Cs2SrMnBr6 [P-3m1] by HSE06 => net moment 0.50 μB/atom